Computed values

We ran r²SCAN+U ΔSCF, scaled to measurement on Sr3(BO3)2 (strontium orthoborate) in C2/m, monoclinic (site: Sr1) and found that its lowest Eu²⁺ 4f–5d absorption energy is 2.08 eV.